Simulation summary

PBEsol run on MgAgAlSe3 (Cm) (remark: without LO-TO splitting) finished: highest zone-center phonon frequency = 383 cm⁻¹
r2SCAN run on ordered MgS0.125Se0.875 (P3m1, No. 156) finished: volume = 25.7 Å³ per atom
PET-OMat-S (machine-learned potential) run on Cr4AgZnTe8 (F-43m) finished: lowest optical phonon at the zone centre (negative if imaginary) = 62.04 cm⁻¹
PBEsol run on AuSrO2 (C2/m, No. 12), -0.5% uniaxial strain along [010] finished: mean electron effective mass = 0.49 electron masses